Simulation summary

rev-vdW-DF2 run on W_6 on clean GaN(10-10), lowest form found, unreacted with the surface (remark: the same calculation in r2SCAN+rVV10 missed its lab check; the intact adatom is only metastable; a larger cell may hold a lower, longer shape) finished: binding energy per atom against isolated adatoms (positive if bound) = 1.46 eV
HSE06+D3(BJ)//r²SCAN+rVV10 run on cluster of 2 Al atoms on the clean rutile TiO₂(110) surface, lowest form found, unreacted with the surface (remark: the same calculation in r2SCAN+rVV10 missed its lab check; an atom lies within the surface; the lowest form lies wholly beneath the top layer; the intact adatom is only metastable; the program warned about an electronic state; depends on the slab's thickness) finished: binding energy per atom against isolated adatoms (positive if bound) = 0.41 eV, energy to detach one atom as an isolated adatom = 0.83 eV
rev-vdW-DF2 run on supported Ru3 cluster on low-cristobalite SiO₂(101) covered with OSiMe3 at 2.4 groups/nm² and OH at 2.4 groups/nm², lowest form found, unreacted with the surface (remark: the same calculation in r2SCAN+rVV10 missed its lab check; may include a change of the surface itself; an atom lies within the surface; rests on an intact structure that is metastable against reacting with the surface) finished: binding energy per atom against isolated adatoms (positive if bound) = 2.08 eV, energy to detach one atom as an isolated adatom = 3.57 eV, energy per atom relative to the bulk metal = 4.02 eV, binding energy per atom against free atoms (positive if bound) = 3.14 eV
PBEsol run on a 4-atom Bi cluster on Ag(111), lowest form found, unreacted with the surface (remark: the same calculation in r2SCAN+rVV10 missed its lab check) finished: binding energy per atom against isolated adatoms (positive if bound) = 0.45 eV, energy to detach one atom as an isolated adatom = 0.48 eV, binding energy per atom against free atoms (positive if bound) = 3.25 eV, energy to split into adsorbed clusters of 2 and 2 atoms = 0.93 eV
rev-vdW-DF2 run on adsorbed 3-atom Pd cluster on hydroxylated monoclinic-phase HfO₂(-111) carrying 2.3 terminal and 2.3 bridging OH per nm², lowest form found, unreacted with the surface (remark: the same calculation in r2SCAN+rVV10 missed its lab check) finished: binding energy per atom against isolated adatoms (positive if bound) = -0.17 eV, energy to detach one atom as an isolated adatom = -0.16 eV, energy per atom relative to the bulk metal = 1.82 eV, binding energy per atom against free atoms (positive if bound) = 2.20 eV
HSE06+D3(BJ)//r²SCAN+rVV10 run on Mn_2 on clean MgO(100), lowest form found, unreacted with the surface (remark: the same calculation in r2SCAN+rVV10 missed its lab check) finished: binding energy per atom against isolated adatoms (positive if bound) = 0.15 eV, energy to detach one atom as an isolated adatom = 0.29 eV, binding energy per atom against free atoms (positive if bound) = 1.03 eV
PBEsol run on cluster of 4 Sb atoms on a single layer of 1T-HfS₂, lowest form found, unreacted with the surface (remark: the same calculation in r2SCAN+rVV10 missed its lab check; a cluster changed between flat and heaped in this method; the flat form isn't level) finished: binding energy per atom against isolated adatoms (positive if bound) = 1.67 eV, energy to detach one atom as an isolated adatom = 2.40 eV, binding energy per atom against free atoms (positive if bound) = 2.69 eV, energy to split into adsorbed clusters of 2 and 2 atoms = 3.18 eV
HSE06+D3(BJ)//r²SCAN+rVV10 run on a 2-atom Mo cluster on bare Si(100), with buckled dimers (p(2×2)), lowest form found, unreacted with the surface (remark: the same calculation in r2SCAN+rVV10 missed its lab check; may include a change of the surface itself; the intact adatom is only metastable; rests on an intact structure that is metastable against reacting with the surface; the program warned about an electronic state) finished: binding energy per atom against isolated adatoms (positive if bound) = 0.70 eV, energy to detach one atom as an isolated adatom = 1.39 eV
RPBE run on Zn cluster with 4 atoms on Al(111), lowest form found, unreacted with the surface (remark: the same calculation in r2SCAN+rVV10 missed its lab check) finished: binding energy per atom against isolated adatoms (positive if bound) = 0.19 eV, energy to detach one atom as an isolated adatom = 0.29 eV, energy per atom relative to the bulk metal = 0.13 eV, binding energy per atom against free atoms (positive if bound) = 0.61 eV, energy to split into adsorbed clusters of 2 and 2 atoms = 0.41 eV
r²SCAN+rVV10 run on monolayer MoTe₂ with an adsorbed In_2 cluster, lowest form found, unreacted with the surface (remark: this method missed its lab check) finished: binding energy per atom against isolated adatoms (positive if bound) = 0.10 eV, energy to detach one atom as an isolated adatom = 0.20 eV, binding energy per atom against free atoms (positive if bound) = 1.41 eV
PBEsol run on Mg cluster with 3 atoms on Mo(110), lowest form found, unreacted with the surface (remark: the same calculation in r2SCAN+rVV10 missed its lab check) finished: binding energy per atom against isolated adatoms (positive if bound) = 0.07 eV, energy to detach one atom as an isolated adatom = 0.13 eV, energy per atom relative to the bulk metal = -0.57 eV, binding energy per atom against free atoms (positive if bound) = 2.29 eV
PBEsol run on a 5-atom Sb cluster on bare TiC(100), lowest form found, unreacted with the surface (remark: the same calculation in r2SCAN+rVV10 missed its lab check) finished: binding energy per atom against isolated adatoms (positive if bound) = 0.53 eV, energy to detach one atom as an isolated adatom = 0.37 eV, binding energy per atom against free atoms (positive if bound) = 3.56 eV, energy to split into adsorbed clusters of 3 and 2 atoms = 0.11 eV
PBEsol run on Fe_6 on clean RuO₂(110), lowest form found, unreacted with the surface (remark: the same calculation in r2SCAN+rVV10 missed its lab check; rests on an intact structure that is metastable against reacting with the surface; the slab's magnetism may be an artefact) finished: binding energy per atom against isolated adatoms (positive if bound) = 0.51 eV, energy to detach one atom as an isolated adatom = 0.53 eV, energy per atom relative to the bulk metal = 0.85 eV, binding energy per atom against free atoms (positive if bound) = 4.81 eV, energy to split into adsorbed clusters of 4 and 2 atoms = 0.66 eV, energy to split into adsorbed clusters of 3 and 3 atoms = 0.67 eV
rev-vdW-DF2 run on a 5-atom Mg cluster on monolayer 1T-PtSe2, lowest form found, unreacted with the surface (remark: the same calculation in r2SCAN+rVV10 missed its lab check; rests on an intact structure that is metastable against reacting with the surface; a cluster fell apart in this method; the flat form isn't level) finished: binding energy per atom against isolated adatoms (positive if bound) = 0.11 eV, energy to detach one atom as an isolated adatom = 0.17 eV, energy per atom relative to the bulk metal = 0.45 eV, binding energy per atom against free atoms (positive if bound) = 0.92 eV, energy to split into adsorbed clusters of 3 and 2 atoms = 0.46 eV
PBEsol run on a 3-atom Mn cluster on bare ZrN(100), lowest form found, unreacted with the surface (remark: the same calculation in r2SCAN+rVV10 missed its lab check; its magnetic state differs between methods) finished: binding energy per atom against isolated adatoms (positive if bound) = 0.59 eV, energy to detach one atom as an isolated adatom = 0.77 eV, binding energy per atom against free atoms (positive if bound) = 2.89 eV
HSE06+D3(BJ)//r²SCAN+rVV10 run on 2-atom tungsten nucleus on the clean monoclinic WO₃(001) surface, lowest form found, unreacted with the surface (remark: the same calculation in r2SCAN+rVV10 missed its lab check; may include a change of the surface itself; an atom lies within the surface; rests on an intact structure that is metastable against reacting with the surface) finished: binding energy per atom against isolated adatoms (positive if bound) = -0.48 eV, energy to detach one atom as an isolated adatom = -0.96 eV, binding energy per atom against free atoms (positive if bound) = 5.31 eV
rev-vdW-DF2 run on cluster of 3 ruthenium atoms on the (0001) face of α-Al₂O₃ fluorinated with 15.3 bridging fluorine atoms per square nanometer, lowest form found, unreacted with the surface (remark: the same calculation in r2SCAN+rVV10 missed its lab check; a lower structure may have been missed) finished: binding energy per atom against isolated adatoms (positive if bound) = 2.63 eV, energy to detach one atom as an isolated adatom = 3.96 eV, energy per atom relative to the bulk metal = 4.40 eV, binding energy per atom against free atoms (positive if bound) = 2.76 eV
r²SCAN+rVV10 run on a 6-atom Pd cluster on Pt(111), lowest form found, unreacted with the surface (remark: this method missed its lab check; the program warned about an electronic state) finished: binding energy per atom against isolated adatoms (positive if bound) = 0.27 eV, energy to detach one atom as an isolated adatom = 0.43 eV, binding energy per atom against free atoms (positive if bound) = 4.04 eV, energy to split into adsorbed clusters of 4 and 2 atoms = 0.68 eV, energy to split into adsorbed clusters of 3 and 3 atoms = 0.68 eV
PBEsol run on Al_6 on clean InP(110), lowest form found, unreacted with the surface (remark: the same calculation in r2SCAN+rVV10 missed its lab check; may include a change of the surface itself; the intact adatom is only metastable; rests on an intact structure that is metastable against reacting with the surface; the flat form isn't level) finished: binding energy per atom against isolated adatoms (positive if bound) = 0.51 eV, energy to detach one atom as an isolated adatom = 0.85 eV
PBEsol run on a 2-atom Mn cluster on monolayer 1T-SnS2, lowest form found, including any reaction with the surface (remark: the same calculation in r2SCAN+rVV10 missed its lab check; an atom lies within the surface; it reacts with the surface, and a lower structure may well be missing) finished: binding energy per atom against isolated adatoms (positive if bound) = 0.29 eV, binding energy per atom against free atoms (positive if bound) = 4.21 eV
r²SCAN+rVV10 run on a 5-atom Pt cluster on W(110), with half a layer of O in threefold hollows (2×1), lowest form found, unreacted with the surface (remark: this method missed its lab check; a larger cell may hold a lower, longer shape; rests on an intact structure that is metastable against reacting with the surface; the flat form may be barely stable, or a saddle; the flat form isn't level) finished: binding energy per atom against isolated adatoms (positive if bound) = -0.45 eV, energy to detach one atom as an isolated adatom = -0.98 eV, energy per atom relative to the bulk metal = 0.76 eV, binding energy per atom against free atoms (positive if bound) = 5.35 eV, energy to split into adsorbed clusters of 3 and 2 atoms = -2.92 eV
r²SCAN+rVV10 run on a 5-atom In cluster on bare GaAs(110), lowest form found, unreacted with the surface (remark: this method missed its lab check; a larger cell may hold a lower, longer shape) finished: binding energy per atom against isolated adatoms (positive if bound) = 0.34 eV, energy to detach one atom as an isolated adatom = 0.57 eV, binding energy per atom against free atoms (positive if bound) = 2.41 eV, energy to split into adsorbed clusters of 3 and 2 atoms = 0.76 eV
r²SCAN+rVV10 run on 5-atom palladium cluster adsorbed on θ-TaN(0001) whose next N sites are all filled by NH, lowest form found, unreacted with the surface (remark: this method missed its lab check; the program warned about an electronic state; the slab's magnetism may be an artefact; an idealized termination) finished: binding energy per atom against isolated adatoms (positive if bound) = 1.10 eV, energy to detach one atom as an isolated adatom = 1.49 eV, binding energy per atom against free atoms (positive if bound) = 2.47 eV
rev-vdW-DF2 run on 6-atom Ta cluster on bare β-Si₃N₄(0001), lowest form found, unreacted with the surface (remark: the same calculation in r2SCAN+rVV10 missed its lab check; an atom lies within the surface; the intact adatom is only metastable; rests on an intact structure that is metastable against reacting with the surface; a cluster reacted with the surface in this method; the surface is metastable, as it has a lower form; the flat form isn't level) finished: binding energy per atom against isolated adatoms (positive if bound) = -0.98 eV